Task: estimate the PET-OMat-S (machine-learned potential) result for tetragonal Zr₄VC₄ [#87] (remark: without LO-TO splitting).
Answer: top zone-centre optical mode 673 1/cm

Q: What does LDA give for Mg3PtAu2 [P4/mmm] (remark: without LO-TO splitting)?
A: The top zone-centre optical mode is 316 1/cm.

Task: estimate the SevenNet-0 (machine-learned potential) result for monoclinic Co₅Fe₂ [#12] (remark: without LO-TO splitting).
Answer: top zone-centre optical mode 211 1/cm

Task: estimate the r²SCAN result for hexagonal yttrium heptatantalate [#188] (+1.5% (0001) biaxial strain) (remark: without LO-TO splitting).
Answer: top zone-centre optical mode 988 1/cm

Q: What does MACE-MPA-0 (machine-learned potential) give for tetragonal YbH₄P₂ [#141] (remark: without LO-TO splitting)?
A: The top zone-centre optical mode is 2252 1/cm.

Task: estimate the Stillinger-Weber (force field) result for rhombohedral Cd₃HgS₂Te₂ [#160] (remark: without LO-TO splitting).
Answer: top zone-centre optical mode 349 1/cm

Task: estimate the HSE06+D3(BJ) result for C6H4N2Se [P21/c] (at 3 GPa) (remark: without LO-TO splitting).
Answer: top zone-centre optical mode 3261 1/cm

Task: estimate the MACE-MPA-0 (machine-learned potential) result for La3Co2NiSn3 [P-62m] (remark: without LO-TO splitting).
Answer: top zone-centre optical mode 166 1/cm

Task: estimate the GGA-PBEsol result for tetragonal CdGe₄Se₅ [#139] (remark: without LO-TO splitting).
Answer: top zone-centre optical mode 169 1/cm

Task: estimate the r²SCAN result for MnCo2Pt9 [P4/mmm] (remark: without LO-TO splitting).
Answer: top zone-centre optical mode 209 1/cm

Q: What does EAM (force field) give for triclinic FeNiPt₂ [#2] (remark: without LO-TO splitting)?
A: The top zone-centre optical mode is 261 1/cm.

Task: estimate the r²SCAN result for a sheet of tantalum disulfide (remark: without LO-TO splitting).
Answer: top zone-centre optical mode 374 1/cm

Q: What does MACE-MPA-0 (machine-learned potential) give for tetragonal SrNi₂Ga₂ [#129] (remark: without LO-TO splitting)?
A: The top zone-centre optical mode is 199 1/cm.

Q: What does MACE-MPA-0 (machine-learned potential) give for orthorhombic Y₂PbSi [#38] (remark: without LO-TO splitting)?
A: The top zone-centre optical mode is 229 1/cm.

Q: What does PET-OMat-S (machine-learned potential) give for trigonal MnHfSb₂ [#164] (remark: without LO-TO splitting)?
A: The top zone-centre optical mode is 207 1/cm.

Task: estimate the MACE-MPA-0 (machine-learned potential) result for C15 ZrCo₂ [#227] ((001) plane strained biaxially by +1.5%, remaining dimensions unchanged) (remark: without LO-TO splitting).
Answer: top zone-centre optical mode 260 1/cm

Task: estimate the GGA-PBEsol result for BaRu2Ga5 [Immm] (remark: without LO-TO splitting).
Answer: top zone-centre optical mode 311 1/cm

Task: estimate the PET-OMAD-S (machine-learned potential) result for Zr2Ir2InAl [P-6m2] (remark: without LO-TO splitting).
Answer: top zone-centre optical mode 307 1/cm

Task: estimate the PET-OMat-S (machine-learned potential) result for orthorhombic NiCuSn₈ [#21] (remark: without LO-TO splitting).
Answer: top zone-centre optical mode 174 1/cm

Task: estimate the PET-OMat-S (machine-learned potential) result for ZrAl2 [P6222] (remark: without LO-TO splitting).
Answer: top zone-centre optical mode 291 1/cm

Q: What does PET-OMat-S (machine-learned potential) give for KMn4As3 [P4/mmm] (remark: doubtful: it relaxed to a cell whose proportions differ from the given one's by over 8%; without LO-TO splitting)?
A: The top zone-centre optical mode is 302 1/cm.

Q: What does PET-OMat-S (machine-learned potential) give for monoclinic Y₂FeMoCSi₂ [#8] (remark: without LO-TO splitting)?
A: The top zone-centre optical mode is 747 1/cm.

Q: What does MACE-MPA-0 (machine-learned potential) give for SrLiSn [P-6m2] (remark: without LO-TO splitting)?
A: The top zone-centre optical mode is 268 1/cm.

Task: estimate the GGA-PBEsol result for α-niobium dioxide (remark: without LO-TO splitting).
Answer: top zone-centre optical mode 747 1/cm

Task: estimate the GGA-PBEsol result for In4GaSb4As [I-4m2] (remark: without LO-TO splitting).
Answer: top zone-centre optical mode 205 1/cm

Task: estimate the GGA-PBEsol result for monoclinic Ag₇Pt [#12] (remark: without LO-TO splitting).
Answer: top zone-centre optical mode 185 1/cm

Q: What does r²SCAN+rVV10 give for monoclinic CdGeCl₄ [#12] (remark: without LO-TO splitting)?
A: The top zone-centre optical mode is 226 1/cm.

Q: What does GGA-PBEsol give for trigonal MgHg₃SeTe₃ [#156] (remark: without LO-TO splitting)?
A: The top zone-centre optical mode is 252 1/cm.

Task: estimate the GGA-PBEsol result for Rb2SiH5F [I4mm] (remark: without LO-TO splitting).
Answer: top zone-centre optical mode 1776 1/cm

Q: What does GGA-PBEsol give for Mg2InVO6 [R3] (remark: without LO-TO splitting)?
A: The top zone-centre optical mode is 731 1/cm.

Q: What does GGA-PBEsol give for tetragonal Ta₈Ru₃Cd [#123] (remark: without LO-TO splitting)?
A: The top zone-centre optical mode is 204 1/cm.

Q: What does GGA-PBEsol give for orthorhombic MnFe₈Pd₃ [#47] (remark: without LO-TO splitting)?
A: The top zone-centre optical mode is 284 1/cm.